When CoNiGeSi [P2₁] (-1% biaxial strain in the (100) plane) is calculated with PBE, the largest Ge–ligand distance in the first coordination shell is 2.898 Å and the relative change in the (100) interplanar spacing is 1.055 %.

When Pt2PdNiGe4 [Pm] (at 3 GPa) is calculated with PBE, the largest Ge–ligand distance in the first coordination shell is 2.906 Å and the volume strain εV is -2.080 %.

We ran r²SCAN on Si₅GeN₈ [Pm] (-3% biaxial strain in the (001) plane) and found that its largest Ge–ligand distance in the first coordination shell is 1.812 Å and its relative change in the (001) interplanar spacing is 2.136 %.

When SnGeSe₂ [Pmn2₁] (+1.6% biaxial strain in the (010) plane) is calculated with rev-vdW-DF2, the largest Ge–ligand distance in the first coordination shell is 2.652 Å and the relative change in the (010) interplanar spacing is -0.750 %.

When SnSiGe₂ [Pmm2] (at 4 GPa) is calculated with PBE, the largest Ge–ligand distance in the first coordination shell is 2.592 Å and the volume strain εV is -6.068 %.

When Sn₃GeO₄ [P2₁] (-3% biaxial strain in the (010) plane) is calculated with rev-vdW-DF2, the largest Ge–ligand distance in the first coordination shell is 1.959 Å and the relative change in the (010) interplanar spacing is 0.432 %.

When GeHf2O6 [C222] is calculated with PBE, the largest Ge–ligand distance in the first coordination shell is 1.768 Å.

We ran PBE on HfNb₃Si₃Ge [Pm] (+1% uniaxial strain along [010]) and found that its largest Ge–ligand distance in the first coordination shell is 2.874 Å and its mean strain normal to the load axis is -0.353 %.

We ran LDA on Ge2STe [Cm] (-2.25% biaxial strain in the (100) plane) and found that its largest Ge–ligand distance in the first coordination shell is 3.067 Å and its relative change in the (100) interplanar spacing is 2.483 %.

We ran PBEsol on SnSi₂Ge₃ [C222] and found that its largest Ge–ligand distance in the first coordination shell is 2.594 Å.

When Si3Ge5 [Pmm2] (+1.5% biaxial strain in the (100) plane) is calculated with r²SCAN, the largest Ge–ligand distance in the first coordination shell is 2.473 Å and the relative change in the (100) interplanar spacing is -0.580 %.

When Si8C7Ge [Pm] (-2.4% uniaxial strain along [001]) is calculated with r²SCAN, the largest Ge–ligand distance in the first coordination shell is 2.197 Å and the mean strain normal to the load axis is 0.381 %.

We ran PBEsol on HfSn₂GeO₈ [Pmmm] (-0.8% biaxial strain in the (100) plane) and found that its largest Ge–ligand distance in the first coordination shell is 1.985 Å and its relative change in the (100) interplanar spacing is 0.561 %.

When Ge₃Si₃C₂ [Pmm2] (+3.6% biaxial strain in the (001) plane) is calculated with PBEsol, the largest Ge–ligand distance in the first coordination shell is 2.389 Å and the relative change in the (001) interplanar spacing is -3.376 %.

We ran PBEsol on Zn₂GeSiN₄ [Pc] (+1.5% biaxial strain in the (001) plane) and found that its largest Ge–ligand distance in the first coordination shell is 1.883 Å and its relative change in the (001) interplanar spacing is -0.993 %.

When Ti₃GeO₈ [Cmmm] (+1.2% biaxial strain in the (010) plane) is calculated with PBE, the largest Ge–ligand distance in the first coordination shell is 1.992 Å and the relative change in the (010) interplanar spacing is -0.397 %.

When Ge₄S₃Se₅ [C2] (-2% biaxial strain in the (001) plane) is calculated with PBE, the largest Ge–ligand distance in the first coordination shell is 2.392 Å and the relative change in the (001) interplanar spacing is 0.498 %.

When Ru₂PtNiGe₄ [Pm] (+1.6% biaxial strain in the (001) plane) is calculated with PBE, the largest Ge–ligand distance in the first coordination shell is 2.945 Å and the relative change in the (001) interplanar spacing is -1.544 %.

We ran PBEsol on Ge₃Si₃N₈ [P6̄] (-2% biaxial strain in the (0001) plane) (remark: doubtful) and found that its largest Ge–ligand distance in the first coordination shell is 1.835 Å.

We ran PBEsol on Pb4C3Ge [Amm2] (-2% uniaxial strain along [001]) and found that its largest Ge–ligand distance in the first coordination shell is 2.592 Å and its mean strain normal to the load axis is 0.697 %.

We ran rev-vdW-DF2 on Ge₂SbAlTe₅ [P3m1] (at 1 GPa) (remark: doubtful) and found that its largest Ge–ligand distance in the first coordination shell is 3.019 Å.

We ran PBEsol on GeSi₃ [Fmm2] (-0.5% uniaxial strain along [001]) and found that its largest Ge–ligand distance in the first coordination shell is 2.432 Å and its mean strain normal to the load axis is 0.160 %.

When orthorhombic NiGe [Pnma] is calculated with PBEsol, the largest Ge–ligand distance in the first coordination shell is 2.488 Å.

When ZrTiSiGe [Pmm2] (+3% uniaxial strain along [100]) is calculated with PBEsol, the largest Ge–ligand distance in the first coordination shell is 2.983 Å and the mean strain normal to the load axis is -1.085 %.

When Sn₅Ge₃O₈ [Imm2] is calculated with r²SCAN+rVV10, the largest Ge–ligand distance in the first coordination shell is 2.060 Å.

We ran PBE on Sn₃Ge₃Si₄ [Imm2] (+1.5% biaxial strain in the (001) plane) and found that its largest Ge–ligand distance in the first coordination shell is 2.653 Å and its relative change in the (001) interplanar spacing is -1.237 %.

When HfPtGe₂ [Pmn2₁] (-2% biaxial strain in the (001) plane) is calculated with r²SCAN, the largest Ge–ligand distance in the first coordination shell is 2.773 Å and the relative change in the (001) interplanar spacing is 2.164 %.

When SnSiGe [Cm] (+0.8% biaxial strain in the (100) plane) is calculated with PBE, the largest Ge–ligand distance in the first coordination shell is 2.693 Å and the relative change in the (100) interplanar spacing is -0.361 %.

When WMo₂GeSi₅ [Cm] (-1.2% uniaxial strain along [010]) is calculated with r²SCAN, the largest Ge–ligand distance in the first coordination shell is 2.667 Å and the mean strain normal to the load axis is 0.168 %.

When SnPbSi₄Ge₆ [Pm] (-4.5% biaxial strain in the (010) plane) is calculated with r²SCAN, the largest Ge–ligand distance in the first coordination shell is 2.637 Å and the relative change in the (010) interplanar spacing is 2.879 %.

We ran PBE on GeTiO₃ [Amm2] and found that its largest Ge–ligand distance in the first coordination shell is 1.937 Å.

We ran PBEsol on GeSi₇ [Cm] (+1.2% biaxial strain in the (001) plane) and found that its largest Ge–ligand distance in the first coordination shell is 2.425 Å and its relative change in the (001) interplanar spacing is -0.771 %.